Computed values

CaPb2WO6 [Pa-3] was studied in r2SCAN meta-GGA, where its average volume per atom equals 14.9 A^3/atom.
KSbP2S6 [P1] was studied in r2SCAN meta-GGA, where its shear modulus μ equals 5 GPa and its Young's modulus E equals 12 GPa.
Within r2SCAN meta-GGA, alpha-GaO(OH) [Pnma] is found to have a magnetic moment per atom of 0.00 μ_B/atom.
As measured, AlN (P63mc) has a thermal conductivity of 260 W/(m K) (substrate ceramic). Within Boltzmann equation in r2SCAN, wurtzite AlN [P63mc] (temperature: 300, grain: 20) is found to have a BTE-calculated mean phonon thermal conductivity κ_ph at 300 K using the r²SCAN functional of 336.91 W/m-K, a lowest directional κ_L at 300 K (r2SCAN, phonon BTE) of 311.82 W/m-K, a max-to-min anisotropy ratio of the phonon thermal conductivity at 300 K from r²SCAN BTE calculations of 1.12, a mean phonon Γ/ω at 300 K (r2SCAN BTE) of 0.19 %, an off-diagonal share of the lattice thermal conductivity at 300 K from r2SCAN Boltzmann transport of 0.03 % and an average lattice thermal conductivity at 300 K for a grain size of 20 nm (r2SCAN) of 36.5 W/m-K.
Within r2SCAN meta-GGA, AcHO [R-3m] (temperature: 300) is found to have a lattice thermal conductivity κ_L in the c direction at 300 K from the phonon BTE with the r2SCAN functional of 12.29 W/m-K.
Within r2SCAN meta-GGA, Mo5IrB4 [P4/m] is found to have a magnetic moment per atom of 0.00 μ_B/atom.
Within r2SCAN meta-GGA, Tl2Si2O5 [Pbcn] is found to have a highest hole effective mass in any crystal direction of 2.76 m₀, an energy separation between the highest and second-highest valence bands at the VBM k-point of 0.17 eV, a minimum splitting between the top two valence bands near the VBM of 0.00 eV and an energy separation between the VBM and the opposite-spin valence band edge of 0.00 eV.
Within the Boltzmann equation for a metal (on r2SCAN's electron-phonon coupling, with PBEsol's spin-orbit correction), ZrTaB4 [P6/mmm] (spin-orbit: if heavy) is found to have a resistivity due to electron-phonon scattering at 300 K of 6.59 uOhm cm, a phonon-limited resistivity at 300 K along the most conductive direction (r2SCAN, with any spin-orbit correction) of 6.18 uOhm cm, a r2SCAN electrical resistivity anisotropy ratio (max/min, including any SOC correction) of 1.23, an electron MFP at 300 K (r²SCAN, incl. SOC correction if any) of 14.5 nm, a Drude relaxation time at 300 K (r2SCAN, with any spin-orbit correction) of 13.9 fs and a ρ(300 K) for 8 nm × 8 nm wire (r2SCAN, SOC-corrected where applicable) of 16.3 uOhm cm.
Within r2SCAN+rVV10, BaScSb [P4/nmm] is found to have an average volume per atom of 32.6 A^3/atom.
Within r2SCAN meta-GGA, Y11AlF36 [P1] is found to have a magnetic moment per atom of 0.00 μ_B/atom.
LiGa2SnSb [R3m] (temperature: 300) was studied in Boltzmann equation in PET-MAD, on a structure that the potential relaxed and DFT didn't, where its κ_C/(κ_P + κ_C) at 300 K (phonon BTE, ML potential) equals 0.76 %, its proportion of heat-carrying phonon scattering due to 4-phonon interactions at 300 K (Peierls-Boltzmann equation, machine-learning force field) equals 13.1 %, its thermal-conductivity-weighted median phonon mean free path at 300 K from the BTE with a machine-learning interatomic potential equals 68.8 nm, its lattice thermal conductivity κ_a at 300 K (Boltzmann transport, ML potential) equals 9.56 W/m-K, its lattice contribution to the thermal conductivity along b at 300 K (Boltzmann transport, ML interatomic potential) equals 9.56 W/m-K and its κ_L along c at 300 K (MLIP-BTE) equals 7.38 W/m-K.
La2YO4 [Fd-3m] was studied in r2SCAN meta-GGA, where its mean imaginary relative permittivity ε″ due to interband transitions in the 800–2500 nm range equals 4.4, its volume-normalized absorption cross-section of a small spherical particle in water, averaged over λ = 700–1350 nm equals 10.2 μm² per μm³ and its volume-normalized absorption cross-section of a small spherical particle in water, averaged over λ = 400–700 nm equals 10.3 μm² per μm³.
rock-salt CdS [Fm-3m] was studied in r2SCAN+rVV10, where its magnetic moment per atom equals 0.00 μ_B/atom.
Within r2SCAN meta-GGA, LiZrCoSi [F-43m] is found to have a bulk modulus B_0 of 150 GPa.
Within G0W0 from r2SCAN (with r2SCAN's spin-orbit coupling added), SnGeS4 [I-42m] is found to have a theoretical lowest direct energy gap at the G0W0 level including spin–orbit interaction of 2.70 eV and a theoretical energy difference between the lowest direct and fundamental quasiparticle gaps (G₀W₀ including spin–orbit coupling) of 0.26 eV.
BaAlSi [P-6m2] was studied in vdW-DF3-opt2, where its magnetic moment per atom equals 0.00 μ_B/atom.
Within Boltzmann equation in r2SCAN+U, LiAgCo2O4 [P63/mmc] (temperature: 300) is found to have a directionally averaged κ_L at 300 K (BTE, r2SCAN+U) of 35.72 W/m-K, a r2SCAN+U phonon thermal conductivity at 300 K in the direction of poorest heat conduction of 8.95 W/m-K, a lattice thermal conductivity anisotropy κ_max/κ_min at 300 K (r2SCAN+U) of 5.5, a mean relative phonon linewidth at 300 K (r2SCAN+U) of 1.0 % and a relative contribution of phonon coherences to the lattice thermal conductivity at 300 K (BTE, r2SCAN+U) of 0.00 %.
BaRuGe3 [I4mm] was studied in r2SCAN meta-GGA, where its bulk modulus B_0 equals 80 GPa.
Bi3SbAs2 [Cm] was studied in HSE06, intrinsic part, bands filled at 300 K, where its intrinsic spin Hall conductivity calculated with HSE06 equals 600 ħ/e S/cm and its SHC for spin along the spin-current direction (HSE06) equals 282 ħ/e S/cm.
Within HSE06 hybrid DFT, pyrochlore-type Sc2Si2O7 is found to have a theoretical smallest valence-to-conduction band separation at the same k-point of 5.78 eV.
Within r2SCAN meta-GGA, the TaCoNiB2 (112) surface [I-4m2] (NM calculation) is found to have a surface energy of 2.87 J/m2.
Measurements on Ca3Al2Ge3O12 (Ia-3d) find an optical gap of 6.0 eV (garnet, approximate, absorption edge near 210 nm, diffuse reflectance). Within G0W0 with spin-orbit coupling, Ca3Al2Ge3O12 [Ia-3d] is found to have a theoretical E_g of 6.82 eV.
Within derived from AMSET without the carriers' screening of phonons (r2SCAN's bands fitted to HSE06's, with spin-orbit coupling), and from the phonons' Boltzmann equation (r2SCAN), Cu2BeGeS4 [I-42m] is found to have a ZT_max (p-type, T = 900 K, κ_ph scaled from 300 K) of 0.56.
the NaMgScTeSe2 (01-18) surface [R3m] was studied in r2SCAN meta-GGA, where its surface energy equals 0.46 J/m2.